Relaxed structures from a DFT study of an O vacancy near the interface of orthorhombic HfO2(100) on amorphous SiO2

They can include metastable forms and reference structures, such as a clean host or a free molecule. Learned potentials proposed many of the starting structures, and made any amorphous part.

A periodic cell (Hf50O173Si37, charge +1, net moment 1 μB), relaxed in r2SCAN:
260
Lattice="11.2608 0 0 0.0512 11.2991 0 0 0 25.829" pbc="T T T"
O 7.592 9.286 0.024
O 11.145 10.251 0.053
O 6.611 1.048 0.195
O 2.457 10.837 0.229
O 9.178 1.945 0.365
O 0.43 6.72 0.389
O 6.175 7.361 0.404
Hf 2.433 1.922 0.977
Hf 8.9 4.171 0.994
Hf 4.601 6.136 1.145
Hf 0.928 4.872 1.183
Hf 8.172 7.498 1.17
Hf 11.256 8.58 1.215
Hf 3.566 9.491 1.294
Hf 6.814 10.712 1.347
Hf 10.404 0.643 1.47
Hf 5.814 2.832 1.508
O 6.178 5.076 1.686
O 4.178 1.466 1.817
O 1.87 8.455 1.85
O 8.745 10.784 1.861
O 10.691 3.728 1.972
O 3.069 5.546 2.36
O 0.929 1.079 2.491
O 1.863 3.374 2.515
O 8.573 5.729 2.523
O 4.223 7.831 2.519
O 9.831 7.925 2.5
O 5.278 10.121 2.507
O 7.743 3.245 2.552
O 6.424 1.069 2.749
O 10.984 10.178 2.665
O 7.381 8.636 2.823
O 0.629 6.125 2.987
O 2.98 10.627 3.038
O 9.764 1.552 3.201
O 5.216 3.557 3.349
Hf 2.385 7.278 3.556
Hf 4.596 0.573 3.691
Hf 0.161 2.798 3.714
Hf 6.905 4.953 3.675
Hf 9.211 9.66 3.69
Hf 3.337 4.008 3.955
Hf 10.114 6.283 4.004
Hf 5.617 8.57 3.976
Hf 1.216 10.832 4.005
Hf 7.9 1.776 4.069
O 5.726 6.454 4.32
O 3.313 1.918 4.472
O 10.193 4.223 4.527
O 1.2 8.699 4.453
O 7.967 10.995 4.524
O 2.698 5.777 4.981
O 9.441 8.052 5.012
O 0.444 1.257 5.086
O 7.217 3.519 5.129
O 4.979 10.306 5.06
O 1.592 3.529 5.235
O 8.352 5.775 5.2
O 3.871 8.028 5.161
O 10.62 10.307 5.229
O 6.068 1.268 5.315
O 6.853 8.738 5.649
O 0.076 6.483 5.7
O 2.381 11.005 5.741
O 9.082 1.991 5.794
O 4.543 4.228 5.75
Hf 4.484 6.287 6.233
Hf 11.287 8.562 6.24
Hf 2.234 1.786 6.308
Hf 9.003 4.061 6.317
Hf 6.761 10.837 6.298
Hf 10.278 0.594 6.638
Hf 1.276 5.104 6.629
Hf 8.028 7.364 6.586
Hf 3.584 9.609 6.606
Hf 5.758 2.863 6.676
O 6.328 6.15 7.055
O 1.863 8.461 7.084
O 8.591 10.742 7.143
O 4.055 1.695 7.19
O 10.844 3.932 7.168
O 0.789 1.1 7.63
O 3.067 5.641 7.611
O 9.815 7.897 7.603
O 7.552 3.395 7.732
O 5.351 10.162 7.662
O 8.686 5.641 7.816
O 4.222 7.906 7.801
O 10.956 10.136 7.793
O 6.445 1.122 7.936
O 1.929 3.361 7.918
O 0.709 6.21 8.33
O 7.444 8.478 8.308
O 9.693 1.7 8.429
O 5.176 3.913 8.425
O 3.021 10.724 8.367
Hf 2.456 7.367 8.843
Hf 6.872 5.168 8.901
Hf 9.136 9.669 8.858
Hf 4.678 0.601 8.957
Hf 0.138 2.849 8.952
Hf 1.171 10.77 9.145
Hf 10.123 6.374 9.167
Hf 7.848 1.887 9.339
Hf 5.627 8.64 9.28
Hf 3.36 3.977 9.35
O 1.169 8.705 9.615
O 5.622 6.541 9.651
O 10.228 4.305 9.813
O 8.147 11.17 9.894
O 3.446 1.912 9.962
O 0.546 1.196 10.136
O 2.676 5.778 10.213
O 9.525 8.111 10.2
O 10.61 10.315 10.32
O 5.063 10.394 10.261
O 7.222 3.68 10.396
O 8.332 5.929 10.367
O 3.824 8.127 10.48
O 6.099 1.42 10.589
O 1.545 3.5 10.613
O 6.931 8.885 10.926
O 4.585 4.25 11.04
O 11.221 6.515 10.997
O 9.062 2.167 11.135
O 2.203 10.794 11.096
Hf 4.404 6.347 11.412
Hf 0.11 8.612 11.402
Hf 2.121 1.528 11.518
Hf 8.966 4.236 11.477
Hf 6.689 10.895 11.637
Hf 9.964 0.4 11.657
Hf 1.186 5.233 11.843
Hf 8.186 7.52 11.82
Hf 5.862 3.017 12.103
O 6.326 6.311 12.121
O 1.805 8.182 12.25
Hf 3.333 9.454 12.251
O 10.772 3.955 12.516
O 8.438 10.993 12.522
O 0.255 1.463 12.645
O 2.975 5.763 12.798
O 3.465 0.984 12.913
O 8.736 5.777 12.94
O 9.858 8.152 12.855
O 10.997 10.268 12.876
O 5.159 10.32 13.046
O 6.075 1.232 13.104
O 4.576 7.698 13.117
O 1.871 3.26 13.244
O 7.442 3.769 13.201
Si 0.255 2.861 13.437
Si 6.057 7.18 13.536
O 7.248 8.225 13.513
O 4.521 3.403 13.569
Si 4.771 0.473 13.75
O 0.773 5.827 13.762
Si 10.342 9.253 13.975
Si 7.791 5.125 14.116
O 2.718 9.839 14.117
Si 2.261 6.095 14.296
Si 3.141 3.487 14.364
O 6.449 5.966 14.585
O 0.342 8.687 14.794
O 11.011 2.69 14.914
O 2.567 7.413 15.146
Si 1.913 8.899 15.14
O 9.238 9.66 15.077
O 2.867 4.861 15.156
O 4.725 0.629 15.375
O 2.836 2.321 15.445
O 8.717 4.983 15.424
O 0.474 0.332 16.033
Si 4.085 1.802 16.33
Si 11.089 1.787 16.258
O 9.492 7.39 16.37
O 5.072 3.101 16.46
Si 9.423 5.799 16.648
Si 9.248 8.991 16.568
O 9.553 1.547 16.705
O 1.87 9.501 16.659
O 10.827 5.063 17
Si 0.661 10.45 17.161
O 7.509 3.076 17.293
O 7.827 9.283 17.33
O 0.611 2.684 17.355
O 10.503 9.66 17.373
Si 6.031 3.574 17.675
O 3.641 1.421 17.848
Si 8.713 2.219 17.909
O 6.066 5.163 18.017
O 8.625 5.583 18.014
Si 11.098 3.896 18.111
O 1.039 11.195 18.549
O 9.745 3.193 18.709
O 8.052 1.056 18.805
Si 7.126 9 18.784
Si 7.299 5.849 18.851
O 5.526 2.791 18.998
O 7.242 7.428 19.042
O 5.538 9.288 19.102
Si 4.213 1.904 19.306
O 0.727 4.466 19.309
O 1.304 7.034 19.774
O 7.934 9.908 19.858
O 10.091 0.014 20.028
Si 8.505 0.087 20.012
Si 0.438 11.006 20.035
O 4.628 0.591 20.125
O 7.461 5.133 20.283
Si 1.312 5.52 20.349
O 3.29 2.732 20.376
O 3.24 8.749 20.44
O 0.688 9.482 20.437
Si 4.845 8.948 20.546
O 2.846 5.224 20.744
Si 1.71 8.293 20.718
O 1.05 0.696 21.119
O 5.58 7.636 21.16
O 5.184 4.303 21.281
O 8.034 0.765 21.383
Si 3.631 3.981 21.387
Si 6.706 4.647 21.613
Si 4.686 0.301 21.718
O 5.151 10.047 21.713
O 0.495 5.459 21.756
O 7.437 3.308 22.136
O 1.388 7.872 22.261
O 3.278 0.507 22.446
Si 7.287 1.727 22.404
O 5.733 1.279 22.47
Si 1.704 0.797 22.577
O 6.679 5.848 22.718
Si 5.71 7.147 22.688
Si 0.751 6.538 22.938
O 3.301 3.817 22.979
O 4.189 6.883 23.157
O 1.406 2.234 23.262
O 1.165 10.98 23.626
O 10.605 6.664 23.716
O 6.292 8.281 23.707
O 8.019 1.48 23.83
O 1.87 6.128 24.042
Si 2.53 3.017 24.172
Si 3.357 6.564 24.495
O 3.391 1.937 25.008
Si 6.193 8.679 25.245
Si 1.088 11.129 25.218
Si 7.795 1.921 25.333
O 4.055 5.325 25.28
Si 10.246 6.369 25.273
O 1.872 3.712 25.575
O 10.584 4.731 25.623
O 7.237 3.41 25.707
O 8.604 5.917 25.735
O 3.503 7.714 25.669
O 0.6 1.287 25.809
O 9.741 7.949 25.774
O 5.197 9.831 25.805

A periodic cell (Hf50O173Si37, charge -2), relaxed in r2SCAN:
260
Lattice="11.2608 0 0 0.0512 11.2991 0 0 0 25.829" pbc="T T T"
O 11.114 10.278 0.018
O 6.675 0.929 0.133
O 7.312 8.813 0.2
O 9.179 1.966 0.338
O 3.063 5.839 0.254
O 2.381 10.925 0.292
O 0.367 6.715 0.399
Hf 1.065 4.856 0.936
Hf 2.607 1.837 0.953
Hf 9.016 4.1 0.976
Hf 11.296 8.611 1.177
Hf 3.518 9.518 1.217
Hf 6.824 10.58 1.294
Hf 8.273 7.431 1.397
Hf 10.436 0.679 1.458
O 4.308 0.862 1.492
Hf 5.684 2.488 1.584
Hf 4.674 6.004 1.566
O 8.8 10.709 1.73
O 10.809 3.66 1.852
O 1.865 8.425 1.905
O 6.659 6.373 1.977
O 1.932 3.397 2.377
O 0.988 1.093 2.479
O 7.723 3.302 2.533
O 4.218 7.801 2.511
O 5.333 9.981 2.492
O 5.44 4.344 2.645
O 8.924 5.601 2.559
O 9.949 7.932 2.554
O 6.572 0.907 2.709
O 11.036 10.219 2.656
O 3.254 5.531 2.912
O 0.737 6.084 2.992
O 7.529 8.74 2.952
O 2.986 10.53 3.054
O 9.783 1.588 3.167
Hf 4.62 0.52 3.568
Hf 0.291 2.862 3.634
Hf 3.658 3.614 3.612
Hf 7.141 5.124 3.603
Hf 2.405 7.26 3.609
Hf 9.276 9.712 3.69
Hf 7.923 1.833 4.041
Hf 10.298 6.3 4.03
Hf 5.68 8.559 3.987
Hf 1.262 10.865 4.002
O 3.189 1.696 4.395
O 10.277 4.216 4.523
O 5.833 6.499 4.478
O 1.182 8.699 4.503
O 8.088 11.061 4.569
O 9.502 8.109 5.038
O 0.449 1.318 5.064
O 7.237 3.598 5.076
O 5.05 10.339 5.061
O 1.702 3.565 5.185
O 8.444 5.829 5.198
O 3.968 8.083 5.165
O 6.149 1.31 5.303
O 2.57 6.089 5.343
O 10.676 10.354 5.25
O 4.598 4.19 5.537
O 6.92 8.796 5.681
O 9.086 2.032 5.797
O 0.031 6.472 5.814
O 2.346 10.976 5.798
Hf 4.494 6.259 6.143
Hf 0.065 8.589 6.242
Hf 2.24 1.813 6.251
Hf 9.065 4.088 6.278
Hf 6.806 10.875 6.26
Hf 10.301 0.63 6.595
Hf 5.802 2.902 6.6
Hf 1.371 5.099 6.621
Hf 8.072 7.394 6.568
Hf 3.63 9.629 6.577
O 4.09 1.723 7.131
O 6.362 6.173 7.09
O 1.897 8.504 7.132
O 10.867 3.912 7.173
O 8.62 10.78 7.178
O 0.802 1.126 7.606
O 9.835 7.937 7.639
O 7.596 3.428 7.709
O 3.189 5.571 7.735
O 5.389 10.195 7.654
O 8.736 5.664 7.815
O 4.248 7.932 7.809
O 10.982 10.162 7.799
O 6.482 1.155 7.929
O 1.962 3.36 7.918
O 7.477 8.504 8.338
O 9.717 1.715 8.449
O 5.221 3.91 8.396
O 0.768 6.221 8.36
O 3.065 10.764 8.38
Hf 2.494 7.381 8.822
Hf 9.174 9.696 8.844
Hf 4.7 0.64 8.904
Hf 0.162 2.865 8.919
Hf 6.895 5.204 8.853
Hf 10.164 6.403 9.146
Hf 1.206 10.781 9.107
Hf 5.651 8.671 9.247
Hf 7.87 1.927 9.302
Hf 3.393 4.043 9.302
O 1.21 8.719 9.643
O 5.645 6.566 9.671
O 10.263 4.331 9.816
O 8.204 11.208 9.941
O 3.49 1.939 9.954
O 0.605 1.207 10.104
O 9.553 8.136 10.219
O 5.115 10.436 10.233
O 2.695 5.818 10.257
O 10.649 10.335 10.322
O 7.249 3.707 10.388
O 8.359 5.958 10.361
O 3.856 8.168 10.511
O 6.134 1.457 10.583
O 1.573 3.527 10.606
O 4.615 4.283 11.029
O 11.241 6.54 11.012
O 6.944 8.91 10.952
O 9.083 2.201 11.14
O 2.238 10.81 11.099
Hf 8.995 4.263 11.449
Hf 4.435 6.378 11.408
Hf 0.128 8.636 11.398
Hf 2.153 1.555 11.469
Hf 9.942 0.416 11.629
Hf 6.711 10.927 11.611
Hf 1.216 5.251 11.819
Hf 8.201 7.537 11.8
Hf 5.886 3.042 12.052
O 6.357 6.32 12.136
Hf 3.345 9.476 12.233
O 1.814 8.214 12.288
O 10.789 3.978 12.511
O 0.265 1.475 12.605
O 8.441 11.026 12.555
O 2.998 5.778 12.806
O 3.464 1.013 12.917
O 8.76 5.789 12.945
O 9.864 8.165 12.86
O 10.979 10.298 12.89
O 5.165 10.347 13.035
O 6.085 1.261 13.085
O 4.602 7.705 13.143
O 1.88 3.273 13.238
O 7.449 3.778 13.197
Si 0.266 2.865 13.4
Si 6.085 7.191 13.543
O 7.278 8.229 13.534
O 4.536 3.415 13.56
Si 4.782 0.506 13.721
O 0.787 5.839 13.759
Si 10.325 9.272 13.97
Si 7.803 5.128 14.097
O 2.738 9.857 14.132
Si 3.154 3.501 14.341
Si 2.272 6.104 14.286
O 6.472 5.974 14.599
O 0.329 8.72 14.804
O 11.007 2.677 14.879
Si 1.912 8.91 15.119
O 9.21 9.633 15.095
O 2.877 4.869 15.153
O 2.557 7.419 15.154
O 4.758 0.669 15.357
O 2.837 2.337 15.437
O 8.714 4.96 15.425
O 0.416 0.3 15.989
Si 11.049 1.763 16.208
Si 4.092 1.824 16.307
O 9.505 7.355 16.37
O 5.04 3.154 16.47
O 9.504 1.537 16.646
Si 9.412 5.769 16.649
Si 9.222 8.946 16.573
O 1.856 9.499 16.653
O 10.807 5.022 17.017
Si 0.626 10.429 17.125
O 7.486 3.096 17.245
O 0.564 2.632 17.334
O 7.799 9.168 17.377
O 10.472 9.636 17.371
Si 6.02 3.599 17.674
O 3.673 1.397 17.823
Si 8.662 2.197 17.854
O 8.617 5.586 18.027
Si 11.059 3.835 18.108
O 6.076 5.176 18.073
O 0.991 11.2 18.503
O 7.973 1.04 18.736
O 9.693 3.142 18.684
Si 7.077 8.927 18.838
Si 7.325 5.822 18.924
O 5.551 2.771 18.977
O 5.463 9.076 19.12
O 7.305 7.39 19.227
Si 4.251 1.864 19.284
O 0.662 4.363 19.338
O 1.235 6.932 19.716
O 7.796 9.948 19.865
O 10.059 11.288 19.924
Si 8.426 0.106 19.974
Si 0.346 10.934 19.959
O 4.716 0.557 20.084
O 0.518 9.371 20.241
O 3.298 2.678 20.33
O 7.492 5.069 20.332
Si 1.21 5.45 20.372
O 3.089 8.748 20.362
Si 1.571 8.235 20.63
Si 4.702 8.795 20.555
O 2.728 5.142 20.785
O 0.97 0.54 21.09
O 5.127 4.346 21.138
O 8.036 0.822 21.345
O 5.211 7.436 21.269
Si 3.606 3.93 21.358
Si 6.625 4.629 21.62
O 5.094 9.934 21.642
Si 4.685 0.197 21.67
O 0.346 5.459 21.74
O 7.281 3.267 22.153
O 1.229 7.873 22.169
O 3.244 0.411 22.307
Si 7.245 1.687 22.43
Si 1.681 0.705 22.519
O 5.729 1.121 22.485
O 6.551 5.787 22.747
Si 5.49 7.025 22.828
O 3.387 3.711 22.947
Si 0.605 6.56 22.921
O 1.415 2.189 23.087
O 4.101 6.625 23.53
O 6.169 8.264 23.64
O 1.17 10.957 23.625
O 10.463 6.717 23.692
O 8.022 1.51 23.826
O 1.717 6.169 24.001
Si 2.529 2.892 24.074
Si 3.017 6.848 24.766
O 3.377 1.79 24.875
Si 5.918 8.484 25.224
Si 1.056 11.168 25.218
Si 7.77 1.94 25.349
Si 10.191 6.401 25.282
O 2.883 8.356 25.301
O 1.886 3.617 25.391
O 10.618 4.736 25.506
O 5.163 9.834 25.734
O 0.56 1.33 25.767
O 7.197 3.408 25.75
O 8.616 5.896 25.806
O 5.277 7.149 25.801
O 9.727 7.973 25.803

A periodic cell (Hf50O173Si37, charge -2), relaxed in r2SCAN:
260
Lattice="11.2608 0 0 0.0512 11.2991 0 0 0 25.829" pbc="T T T"
O 0.702 1.287 0.009
O 9.699 7.9 0.047
O 7.598 9.24 0.049
O 11.133 10.271 0.062
O 2.485 10.677 0.146
O 6.635 0.969 0.215
O 9.211 1.921 0.28
O 0.439 6.722 0.381
O 6.129 7.303 0.384
Hf 8.916 4.106 0.933
Hf 2.539 2.021 1.043
Hf 4.586 5.963 1.11
Hf 0.921 4.887 1.21
Hf 11.203 8.571 1.222
Hf 3.574 9.408 1.285
Hf 8.004 7.301 1.374
Hf 6.851 10.621 1.403
Hf 10.451 0.706 1.473
Hf 5.785 2.799 1.537
O 6.268 5.007 1.59
O 4.23 1.334 1.772
O 8.809 10.89 1.839
O 10.725 3.6 1.905
O 1.84 8.428 1.869
O 2.954 5.582 2.286
O 8.8 5.593 2.449
O 0.987 1.089 2.518
O 7.78 3.215 2.533
O 4.222 7.715 2.485
O 5.258 10.004 2.512
O 1.83 3.4 2.558
O 9.808 7.934 2.58
O 7.47 8.964 2.746
O 11.019 10.2 2.654
O 6.439 0.998 2.794
O 0.595 6.109 2.997
O 2.979 10.571 3.035
O 9.788 1.545 3.241
O 5.339 3.518 3.408
Hf 2.399 7.263 3.539
Hf 6.955 5.042 3.554
Hf 9.243 9.735 3.645
Hf 4.605 0.454 3.668
Hf 0.163 2.809 3.721
Hf 5.81 8.188 3.78
Hf 3.422 3.976 3.852
Hf 10.114 6.335 4.006
Hf 1.237 10.835 3.993
Hf 7.889 1.816 4.068
O 3.342 1.878 4.419
O 5.479 6.168 4.394
O 10.216 4.245 4.539
O 1.193 8.685 4.461
O 8.037 11.035 4.589
O 2.675 5.751 4.966
O 0.467 1.261 5.091
O 3.905 8.007 5.142
O 9.452 8.117 5.055
O 4.975 10.376 5.147
O 1.616 3.505 5.237
O 7.255 3.577 5.15
O 8.364 5.823 5.185
O 10.66 10.334 5.235
O 6.129 1.294 5.339
O 6.825 8.659 5.578
O 0.07 6.489 5.726
O 9.11 2.024 5.809
O 4.457 4.138 5.806
O 2.38 10.985 5.755
Hf 4.465 6.246 6.205
Hf 0.041 8.576 6.214
Hf 6.754 10.819 6.237
Hf 2.272 1.779 6.259
Hf 9.006 4.088 6.276
Hf 3.642 9.578 6.54
Hf 10.288 0.602 6.603
Hf 5.779 2.878 6.636
Hf 1.289 5.084 6.577
Hf 8.047 7.386 6.565
O 6.332 6.146 7.059
O 1.874 8.445 7.083
O 4.079 1.673 7.188
O 10.855 3.928 7.172
O 8.592 10.735 7.163
O 0.799 1.111 7.612
O 3.051 5.621 7.629
O 9.833 7.916 7.629
O 5.386 10.141 7.687
O 7.575 3.408 7.753
O 8.704 5.657 7.804
O 4.228 7.902 7.816
O 10.974 10.144 7.789
O 1.948 3.345 7.918
O 6.461 1.121 7.956
O 0.716 6.202 8.337
O 7.455 8.478 8.319
O 5.194 3.926 8.439
O 3.044 10.717 8.367
O 9.704 1.692 8.453
Hf 2.45 7.37 8.805
Hf 9.156 9.681 8.834
Hf 4.68 0.594 8.92
Hf 0.144 2.853 8.914
Hf 6.879 5.185 8.862
Hf 10.136 6.39 9.141
Hf 1.192 10.781 9.103
Hf 7.85 1.904 9.313
Hf 3.366 3.999 9.304
Hf 5.628 8.653 9.261
O 1.185 8.714 9.621
O 5.629 6.548 9.664
O 10.238 4.314 9.814
O 8.188 11.186 9.941
O 3.471 1.923 9.959
O 0.579 1.2 10.115
O 2.69 5.79 10.217
O 9.535 8.124 10.213
O 10.632 10.325 10.31
O 5.075 10.404 10.275
O 7.224 3.697 10.405
O 8.34 5.944 10.359
O 3.833 8.141 10.505
O 6.12 1.432 10.604
O 1.551 3.513 10.606
O 6.938 8.896 10.943
O 4.581 4.256 11.049
O 11.235 6.533 10.995
O 9.065 2.189 11.146
O 2.225 10.804 11.094
Hf 4.421 6.353 11.398
Hf 0.119 8.63 11.382
Hf 2.136 1.542 11.477
Hf 8.978 4.25 11.45
Hf 9.939 0.409 11.622
Hf 6.702 10.91 11.626
Hf 1.2 5.243 11.81
Hf 8.195 7.529 11.798
Hf 5.873 3.027 12.067
O 6.343 6.313 12.127
Hf 3.345 9.464 12.217
O 1.802 8.215 12.276
O 10.779 3.975 12.509
O 0.251 1.473 12.62
O 8.441 11.013 12.552
O 2.975 5.783 12.792
O 3.459 1.013 12.916
O 8.748 5.785 12.939
O 9.864 8.161 12.857
O 10.991 10.292 12.869
O 5.155 10.335 13.046
O 6.075 1.249 13.11
O 4.588 7.697 13.131
O 1.879 3.276 13.228
O 7.441 3.772 13.207
Si 0.265 2.87 13.402
Si 6.072 7.187 13.532
O 7.265 8.227 13.524
O 4.536 3.42 13.578
Si 4.765 0.491 13.732
O 0.77 5.844 13.749
Si 10.338 9.274 13.956
Si 7.794 5.13 14.096
O 2.735 9.856 14.122
Si 3.146 3.511 14.339
Si 2.255 6.116 14.276
O 6.461 5.975 14.592
O 0.332 8.73 14.808
O 11.043 2.708 14.894
O 2.864 4.881 15.143
Si 1.914 8.924 15.126
O 9.231 9.662 15.075
O 2.545 7.426 15.152
O 4.716 0.643 15.368
O 2.828 2.352 15.437
O 8.714 4.985 15.421
O 0.478 0.345 16.027
Si 11.105 1.807 16.23
Si 4.071 1.815 16.31
O 9.486 7.391 16.395
O 5.066 3.106 16.472
Si 9.409 5.796 16.645
Si 9.243 8.996 16.559
O 9.562 1.571 16.663
O 1.864 9.518 16.663
O 10.814 5.064 17.008
Si 0.652 10.465 17.157
O 0.61 2.695 17.35
O 7.507 3.057 17.295
O 7.819 9.284 17.326
O 10.491 9.675 17.372
Si 6.029 3.544 17.689
O 3.616 1.427 17.827
Si 8.721 2.2 17.886
O 8.611 5.56 18.013
Si 11.088 3.895 18.113
O 6.058 5.128 18.054
O 0.996 11.231 18.547
O 9.741 3.171 18.705
O 8.086 1.005 18.756
Si 7.114 8.989 18.777
Si 7.297 5.831 18.866
O 5.539 2.723 18.994
O 7.235 7.414 19.014
O 5.528 9.272 19.098
Si 4.187 1.885 19.292
O 0.694 4.468 19.322
O 1.281 7.033 19.775
O 7.921 9.89 19.856
Si 8.492 0.072 20.009
Si 0.432 11.023 20.049
O 4.548 0.558 20.108
O 10.125 11.277 20.076
O 3.277 2.746 20.337
O 7.471 5.143 20.307
Si 1.271 5.525 20.372
O 3.245 8.7 20.445
O 0.727 9.499 20.41
Si 4.846 8.928 20.555
Si 1.704 8.283 20.731
O 2.801 5.218 20.756
O 1.022 0.727 21.127
O 5.162 4.323 21.205
O 5.617 7.639 21.16
O 7.971 0.786 21.335
Si 3.615 3.979 21.379
Si 6.672 4.646 21.619
Si 4.633 0.29 21.71
O 5.133 10.046 21.703
O 0.43 5.483 21.756
O 7.389 3.299 22.13
O 1.334 7.881 22.257
O 3.231 0.487 22.435
O 5.679 1.29 22.424
Si 7.239 1.717 22.406
Si 1.664 0.822 22.607
O 6.624 5.827 22.728
Si 5.697 7.16 22.708
O 3.321 3.788 22.956
Si 0.706 6.546 22.965
O 4.152 6.964 23.117
O 1.402 2.276 23.253
O 1.112 11.014 23.633
O 10.574 6.689 23.746
O 6.322 8.268 23.707
O 7.967 1.429 23.808
O 1.874 6.104 23.984
Si 2.53 3.042 24.197
Si 3.352 6.562 24.471
O 3.39 1.95 25.002
O 4.119 5.309 25.143
Si 1.116 11.112 25.25
Si 7.776 1.853 25.339
Si 10.192 6.384 25.321
Si 6.225 8.642 25.268
O 1.885 3.779 25.553
O 10.584 4.746 25.622
O 7.219 3.342 25.677
O 8.559 5.877 25.712
O 3.446 7.651 25.674
O 5.185 9.768 25.786
